DFT results

Task: estimate the DFT-r2SCAN result for Zn₄O₃S (space group I4̄2m, tetragonal) (under uniaxial strain of +1.6% in the [110] direction, other dimensions fixed).
Answer: computed smallest direct gap 1.276 eV

Task: estimate the PBEsol+D3(BJ) result for AgSeO₃ (space group P2₁/m, monoclinic).
Answer: computed smallest direct gap 0.666 eV

Task: estimate the DFT-PBEsol result for Ge₂SnSiO₈ (space group Pmmm, orthorhombic).
Answer: computed smallest direct gap 1.500 eV

Task: estimate the GW (G0W0@r2SCAN) result for InSc₃N₄ (space group R3m, rhombohedral) ((0001) plane strained biaxially by +3.6%, remaining dimensions unchanged).
Answer: computed smallest direct gap 2.379 eV

Q: What does DFT-HSE06 give for corundum-type gallium sesquioxide (under +6.75% shear between [112̄0] and [11̄00])?
A: The computed smallest direct gap is 4.652 eV and the median energy of the optical transitions is 11.88 eV.
Experimentally, unstrained Ga2O3 (α (corundum), R-3c) has a smallest direct gap of 5.3 eV.

Q: What does MS2 give for CaHfSiO5 (space group C2/c)?
A: The computed smallest direct gap is 5.331 eV.

Q: What does DFT-HSE06 give for SiGeO₄ (space group I4̄, tetragonal)?
A: The computed smallest direct gap is 6.850 eV, the shear modulus (Hill average) is 26.14 GPa, the Young's modulus (Hill average) is 59.03 GPa, the elastic constant C11 is 75.44 GPa, the elastic constant C12 is -24.11 GPa and the elastic constant C13 is 19.55 GPa.

Task: estimate the DFT-HSE06 result for Cu₂InAlS₂Se₂ (space group P1, triclinic).
Answer: computed smallest direct gap 1.797 eV and hole mass (harmonic mean over directions) 0.490 m_e

Q: What does DFT (LDA) give for C₂H₄O₂SSe (space group Pc, monoclinic) (uniaxial strain ε = -2% along [010])?
A: The computed smallest direct gap is 3.200 eV.

Q: What does DFT-HSE06 give for BaInAlO₄ (space group I4mm, tetragonal)?
A: The computed smallest direct gap is 2.985 eV.

Task: estimate the HSE06+D3(BJ) result for MoW₃S₃Se₅ (space group P3m1, trigonal) (remark: doubtful).
Answer: computed smallest direct gap 0.634 eV

Task: estimate the MGGAC result for Na₂ZnBr₄ (space group Cmmm, orthorhombic) (ε_biax = +1% in the (001) plane).
Answer: computed smallest direct gap 4.555 eV